Calculated properties

TiNbO4 (Cmmm, orthorhombic) was studied in PBE, where its formation energy equals -2.92 eV/atom.
Within SevenNet-0 (machine-learned potential), CuRhAl (Pmmm, orthorhombic) (remark: without LO-TO splitting) is found to have an ω_max(Γ) of 361 1/cm.
Within r2SCAN, ordered W0.5Mo0.5N (Cc, monoclinic) is found to have a near-Fermi-level density of states (DOS, window half-width ≈ 0.4 eV) of 0.315 states/eV per atom.
Within PET-MAD-S 1.6 (machine-learned potential), SnSi3Se8 (P-4) (remark: without LO-TO splitting) is found to have an ω_max(Γ) of 462 1/cm.
Within PBE, LuSiGeNbO8 (I-4m2, tetragonal) (with the lattice vectors of LaSiGeNbO8) is found to have an electron effective mass of 2.50 mₑ.
Within r2SCAN, Sr2HfSi2O8 (P4bm) (remark: doubtful: it includes the strain energy of another functional's geometry) is found to have a formation energy of -3.34 eV/atom.
ordered Sc0.25In0.75N (Pm-3m, cubic) ((001) in-plane biaxial strain of -4.5%, no out-of-plane cell relaxation) was studied in PBE, where its lowest zone-center optical phonon frequency (negative if imaginary) equals 101.5 1/cm.
Within PET-OMat-S (machine-learned potential), Ta2NbWO8 (C2/m, monoclinic) is found to have a cell volume per atom of 12.3 Å³/atom.
Within SevenNet-0 (machine-learned potential), LuYTi2O6 (P4/mmm, tetragonal) is found to have a cell volume per atom of 11.7 Å³/atom.
Cs3YBr6 (Fm-3m, cubic) was studied in MS2 (remark: doubtful), where its directionally averaged hole effective mass (harmonic mean) equals 2.792 mₑ.
Within MACE-MPA-0 (machine-learned potential), YAlO3 (C2/m, monoclinic) is found to have a lowest zone-center optical phonon frequency (negative if imaginary) of -130.8 1/cm.
Within LDA, ReSSe (P-6m2) is found to have a near-Fermi-level density of states (DOS, window half-width ≈ 0.2 eV) of 0.840 states/eV per atom.